Calculated properties

Crystal & Method & Net moment [μB per atom] & measured \\
\hline
L12 AuNi$_3$ & HSE06 & 0.62 & Ni0.75Au0.25 (alloy, Fm-3m): saturation moment per atom 0.32 μB (quenched solid solution, from saturation magnetisation extrapolated to 0 K) \\